DFT results

r2SCAN+rVV10 gives the band of the antisymmetric C-H stretch of CH3 bonded to C (the higher in wavenumber of 2 such; one mode per cell) at the reacting site after the step ZnEt2 → ZnEt* + Et* on Ru(0001), with a quarter layer of O in hcp hollows (2×2) (1.0 nm² cell) (remark: such values missed their lab check in r2SCAN+rVV10; the product may have lower forms) a band position (harmonic approximation) of 3112 cm-1, an anharmonic wavenumber estimated from a Morse potential of 2980 cm-1 and a harmonic frequency of the deuterated isotopologue (D replacing H) of 2301 cm-1. DFT-PBEsol gives the band of the Zn-O stretch of O bonded to Hf and Zn (mixed with the bend of OH bonded to Hf and Si; the lower in wavenumber of 2 such; one mode per cell) at the reacting site after the step Hf-O-H* + ZnEt2 → Hf-O-ZnEt* + C2H6 (earlier: HfCl4 binds at O-H and loses Cl as HCl, then H2O replaces the grafted group's Cl with OH, releasing HCl (three times)) on α-cristobalite SiO2(101) with 4.9 single silanols per nm² (1.6 nm² cell) (remark: such values missed their lab check in r2SCAN+rVV10; another conformer than in r2SCAN+rVV10; the product may have lower forms; less sure, as it couples to atoms that were held) a band position (harmonic approximation) of 479 cm-1. rev-vdW-DF2 predicts that the band of the symmetric N-H stretch of weakly hydrogen-bonded NH2 bonded to Hf and Si (one mode per cell) at the reacting site before the step N-H* + N-HfCl3* → (N)2HfCl2* + HCl (earlier: HfCl4 binds at N-H and loses Cl as HCl) on NH2/NH-terminated β-Si3N4(0001) (6.0 NH2 nm⁻², 6.0 NH nm⁻²) (computational cell 1.5 nm² in area) (remark: such values missed their lab check in r2SCAN+rVV10) has a band position (harmonic approximation) of 3349 cm-1. rev-vdW-DF2 gives the band of the Ge-Si stretch of SiH3 bonded to Ge (one mode per cell) at the reacting site after the step SiH4(g) → SiH3* + H* (at neighbouring atoms of two dimers in one row (bare Ge and bare Ge)) on bare Si(001)-2×1 (computational cell 2.4 nm² in area) (remark: the product may have lower forms) a band position (harmonic approximation) of 338 cm-1. r2SCAN+rVV10 gives the band of the wag of BH2 bonded to two Ge (one mode per cell) at the reacting site after the step B2H6(g) → BH3* + BH3(g) (at two bonded surface atoms (bare Ge and bare Ge)) on otherwise hydrogen-terminated Ge(110) surface (computational cell 1.4 nm² in area) (remark: the product may have lower forms) a band position (harmonic approximation) of 705 cm-1 and a harmonic frequency of the deuterated isotopologue (D replacing H) of 528 cm-1. DFT-PBEsol predicts that the band of the wag of NH2 bonded to Mo and N (one mode per cell) at the reacting site after the step N2H4 → NHNH2* + H* (N2H4 dissociates at a bond to H) on θ_O = 0.5 ML on Mo(110), threefold hollow sites, (2×1) (computational cell 1.1 nm² in area) (remark: such values missed their lab check in r2SCAN+rVV10; the product may have lower forms) has a band position (harmonic approximation) of 1076 cm-1. r2SCAN+rVV10 gives a loss peak (mostly the O-H stretch of OH bonded to Ga) in the infrared difference spectrum (after less before, reacting groups only, field normal to the surface, 20 cm-1 line width) of the step O-H* + O-SiMe2(NMe2)* → (O)2SiMe2* + HNMe2 (earlier: SiMe2(NMe2)2 binds at O-H and loses NMe2 as HNMe2) on amorphous InGaZnO4 with 6.9 OH/nm² (computational cell 1.2 nm² in area) (remark: such values missed their lab check in r2SCAN+rVV10; one small patch, and a learned potential made the glass; the product may have lower forms) a band position (harmonic approximation) of 3785 cm-1.